[r2SCAN+rVV10 + harmonic transition-state theory on rescaled rev-vdW-DF2 geometries and vibrations] nitrogen outdiffusion at the rhodium (100) surface, most weakly bound atom of a 5.2 atoms/nm² N adlayer (3 per cell), the rest remaining adsorbed, from its most stable site at a depth of 2.15–4.3 Å to its most stable subsurface site within 2.15 Å of the surface (remark: not checked against measurements): log₁₀ k (T = 200 °C, k in s⁻¹) = 0.4, log₁₀ k (T = 300 °C, k in s⁻¹) = 2.6, log₁₀ k (T = 400 °C, k in s⁻¹) = 4.1
[transition-state theory on r2SCAN+rVV10] InGaZnO4 glass, reaction In-O + H2 → In-H + H-O of one molecule with one In-O bond, reaction at one typical 2.19 Å bond, where the attacked In has 6 O ligands and the departing O binds 4 In at 108°, 112° and 139° to that bond (remark: not checked against measurements; a learned potential made the glass; other bonds change too; may be several orders of magnitude too high; the search is unsure in glasses with a metal; reducing the cations instead may be far more favourable; no tunnelling or back reaction): log₁₀ k (k in s⁻¹, from the reactant complex, 25 °C) = -1.5, log10(r/s⁻¹) for the per-bond rate r at 25 °C and an equilibrium gas pressure of 1 bar = -20.8
[BEEF-vdW + harmonic transition-state theory on rescaled rev-vdW-DF2 geometries and vibrations] H in-diffusion at γ-TiAl(110) with Al termination, indices of the four-atom cell, the most weakly bound atom of an adsorbed layer of 10.2 H atoms/nm² (7 per cell), with the others left on the surface, from its most stable site up to 2.15 Å deep to that 2.15 to 5 Å deep, no tunneling (remark: not checked against measurements): log₁₀ k (T = 200 °C, k in s⁻¹) = 7.4, log₁₀ k (T = 300 °C, k in s⁻¹) = 8.4, log₁₀ k (T = 400 °C, k in s⁻¹) = 9.0
[BEEF-vdW + harmonic transition-state theory on rescaled rev-vdW-DF2 geometries and vibrations] silicon ingress at the (100) face of copper, 1.7 Si atoms/nm², from the most stable surface site to the most stable site 2.15–4.3 Å below the surface (remark: not checked against measurements; a whole plane shifted sideways, so it may depend on the slab's size; the saddle leads to a state with a displaced host atom): log₁₀ k (T = 200 °C, k in s⁻¹) = -9.7, log₁₀ k (T = 300 °C, k in s⁻¹) = -5.8, log₁₀ k (T = 400 °C, k in s⁻¹) = -3.1
[RPBE + harmonic transition-state theory on rescaled rev-vdW-DF2 geometries and vibrations] outward diffusion of H at the Mo/Si-terminated tetragonal MoSi2(110) surface, 1.9 H atoms/nm², from its most stable site 2.15 to 4.3 Å deep to that up to 2.15 Å deep, no tunneling (remark: not checked against measurements): log₁₀ k (T = 200 °C, k in s⁻¹) = 8.1, log₁₀ k (T = 300 °C, k in s⁻¹) = 9.0, log₁₀ k (T = 400 °C, k in s⁻¹) = 9.6
[rev-vdW-DF2 + harmonic transition-state theory] hydrogen outdiffusion at the molybdenum (100) surface, 10.1 H nm⁻² adsorbed layer with 8 atoms per cell, most weakly bound atom from its lowest-energy site at depth 2.15 to 4.3 Å to its lowest-energy site at depth 0 to 2.15 Å, other atoms of the layer left on the surface, tunneling excluded (remark: not checked against measurements): log₁₀ k (T = 200 °C, k in s⁻¹) = 11.1, log₁₀ k (T = 300 °C, k in s⁻¹) = 11.5, log₁₀ k (T = 400 °C, k in s⁻¹) = 11.7
[rev-vdW-DF2 + harmonic transition-state theory] bulkward diffusion of Si at Ni(100) (ferromagnetic), 1.8 Si atoms/nm², from the most stable surface site to the most stable site 2.15–4.3 Å below the surface (remark: not checked against measurements; the saddle leads to a state with a displaced host atom): log₁₀ k (T = 200 °C, k in s⁻¹) = -22.8, log₁₀ k (T = 300 °C, k in s⁻¹) = -16.6, log₁₀ k (T = 400 °C, k in s⁻¹) = -12.3
[r2SCAN+rVV10 + harmonic transition-state theory on rescaled rev-vdW-DF2 geometries and vibrations] inward diffusion of F at the Al/Ir-terminated IrAl(110) surface, the most weakly bound atom of an adsorbed layer of 5.9 F atoms/nm² (3 per cell), with the others left on the surface, from its most stable site on the surface to that up to 2.15 Å deep (remark: not checked against measurements; a whole plane shifted sideways, so it may depend on the slab's size; the saddle leads to a state with another adatom moved): log₁₀ k (T = 200 °C, k in s⁻¹) = -44.7, log₁₀ k (T = 300 °C, k in s⁻¹) = -34.9, log₁₀ k (T = 400 °C, k in s⁻¹) = -28.0
[BEEF-vdW + harmonic transition-state theory on rescaled rev-vdW-DF2 geometries and vibrations] migration of the H atom from a deeper site toward the Sc-terminated (010) surface of ScSi, axes c < a < b, the most weakly bound atom of an adsorbed layer of 10.3 H atoms/nm² (6 per cell), with the others left on the surface, from its most stable site up to 2.15 Å deep to that on the surface, no tunneling (remark: not checked against measurements): log₁₀ k (T = 200 °C, k in s⁻¹) = 8.6, log₁₀ k (T = 300 °C, k in s⁻¹) = 9.4, log₁₀ k (T = 400 °C, k in s⁻¹) = 10.0
[transition-state theory on r2SCAN+rVV10] La2Si2O7 glass, reaction Si-O + H2 → Si-H + H-O of one molecule with one Si-O bond, at one 1.63 Å bond between the attacked Si (bonded to 4 O) and the leaving O (bonded to 1 Si and 2 La, at 99° and 124° to the bond), selected for its low transition state (remark: not checked against measurements; a learned potential made the glass; other bonds change too; may be several orders of magnitude too high; the search is unsure in glasses with a metal; the highest of 2 saddles; includes the molecule's move from another atom, where it may react more easily; rough, as the saddle's unstable mode wasn't resolved; a higher saddle may lie on the way; no tunnelling or back reaction): log₁₀ k (k in s⁻¹, from the reactant complex, 25 °C) = -0.7
[transition-state theory on r2SCAN+rVV10] WO3 glass, reaction W-O + HCl → W-Cl + H-O of one molecule with one W-O bond, representative 1.69 Å W–O bond, attacked W with 5 O neighbours, leaving O with 1 W neighbours (remark: not checked against measurements; a learned potential made the glass; its cells are open ones, with large voids; the search is unsure in glasses with a metal; the attacked bond doesn't fully break; no tunnelling or back reaction): log₁₀ k (k in s⁻¹, from the reactant complex, 400 °C) = 9.0, log10(r/s⁻¹) for the per-bond rate r at 400 °C and an equilibrium gas pressure of 1 bar = 1.4, log₁₀ k (k in s⁻¹, from the reactant complex, 900 °C) = 10.4, log10(r/s⁻¹) for the per-bond rate r at 900 °C and an equilibrium gas pressure of 1 bar = 3.2
[r2SCAN+rVV10 + harmonic transition-state theory on rescaled rev-vdW-DF2 geometries and vibrations] F migration (inward) at ZrSi2(021) (Si termination), axes c < a < b, 1.6 F atoms/nm², from its most stable site up to 2.58 Å deep to that 2.58 to 5.16 Å deep (remark: not checked against measurements; the saddle leads to a state with a displaced host atom): log₁₀ k (T = 200 °C, k in s⁻¹) = 4.0, log₁₀ k (T = 300 °C, k in s⁻¹) = 5.5, log₁₀ k (T = 400 °C, k in s⁻¹) = 6.6